Calculated properties

r2SCAN+U run on Ca3CmTi4O12 (Pm) finished: mean atomic volume = 11.4 Å³/atom
DFT-r2SCAN run on Sc3IrZn (Cmcm) finished: mean atomic volume = 19.2 Å³/atom
DFT-r2SCAN run on Cu3NiTi8S16 (R3m) finished: mean atomic volume = 17.6 Å³/atom
DFT-r2SCAN run on PbHf(AsO4)2 (C2/m) finished: mean atomic volume = 15.1 Å³/atom
DFT-r2SCAN run on BaTiPt (P4/nmm) finished: mean atomic volume = 26.5 Å³/atom
r2SCAN+rVV10 run on ordered FrGaSe0.5S1.5 (P1) finished: mean atomic volume = 32.1 Å³/atom
r2SCAN+rVV10 run on LiLaSe2 (R-3m) finished: mean atomic volume = 25.7 Å³/atom
r2SCAN+rVV10 run on AcAlI (P-3m1) finished: mean atomic volume = 36.0 Å³/atom